Crystal; Symmetry; Theory; Photon energy at which the absorption coefficient reaches 10 μm⁻¹ [eV]; Reflectivity R(λ = 589 nm) [%]; RI at 589 nm; Imaginary part of the refractive index at 589 nm; RI at 193 nm; Imaginary part of the refractive index at 193 nm
Fr2NiF6; Fm-3m; MN12-SX; 5.730; 4.787; 1.560; 0.000; 1.141; 0.370
tetragonal perovskite strontium stannate; -; PBEsol; 3.441; 14.62; 2.238; 0.001; 2.487; 0.709